First-principles data

Compound; Space group; Functional; Remark; Energy of mixing from WPt3Cu2 and WPt3Ag2 in the P4/mmm structure [meV/atom]
tetragonal WPt3CuAg; I4/mmm; OFR2; doubtful: it includes the strain energy of another functional's geometry; 31.96